Calculated properties

Crystal; Symmetry; Case; Method; Density of states within about 0.4 eV of the Fermi level [states/eV per atom]
monoclinic TaMo5N6; C2/m, no. 12; ε_[010] = +2.4%, uniaxial; DFT-PBE; 0.434